PBE+D3(BJ) predicts that Nb2W2S5TeSe2 (space group Pm, No. 6) has a ΔH_mix relative to Nb2W2S5Se3 (Pm) and Nb2W2S5Te3 (Pm) of -5.682 meV per atom.